uncharged aqueous species [IrCl4(H2O)2], octahedral, S = 1/2 by ωB97M-V/SMD//B3LYP-D4 with 12 explicit outer waters → total intrinsic atomic orbital charge on the outer waters 0.37 e
[CoF4(H2O)2]2− in water, octahedral, S = 3/2 by ωB97M-V/SMD//B3LYP-D4 with 12 explicit outer waters → total intrinsic atomic orbital charge on the outer waters -0.51 e
monocation [VF(H2O)5]⁺ in water solution, octahedral, S = 3/2 by ωB97M-V/SMD//B3LYP-D4 with 12 explicit outer waters → total intrinsic atomic orbital charge on the outer waters 0.27 e
uncharged aqueous species [AuCl2(OH)(H2O)], singlet square-planar complex by ωB97M-V/SMD//B3LYP-D4 with 12 explicit outer waters → total intrinsic atomic orbital charge on the outer waters 0.14 e
aqueous-phase [Ru(C2H3O3)(H2O)4]2+, octahedral, doublet, ligand bound by 1 alcohol OH and 1 carboxyl O, protonated at coordinated alcohol O; ligand, in any protonation state: glycolate by ωB97M-V/SMD//B3LYP-D4 with 12 explicit outer waters → total intrinsic atomic orbital charge on the outer waters 0.74 e
aqueous [Pd(NH2OH)(OH)(H2O)2]⁺, square planar, singlet, ligand bound by 1 amine N, protonated at O on N; ligand, in any protonation state: hydroxylamine by ωB97M-V/SMD//B3LYP-D4 with 12 explicit outer waters → total intrinsic atomic orbital charge on the outer waters 0.29 e
aqueous-phase [Co(NH3)5(H2O)]2+, octahedral, S = 3/2 by ωB97M-V/SMD//B3LYP-D4 with 12 explicit outer waters → total intrinsic atomic orbital charge on the outer waters 0.21 e
uncharged aqueous species [ReO3(H3SiO4)(H2O)2], octahedral, singlet, ligand bound by 1 O, protonated at O ×3; ligand, in any protonation state: silicate by ωB97M-V/SMD//B3LYP-D4 with 12 explicit outer waters → total intrinsic atomic orbital charge on the outer waters 0.31 e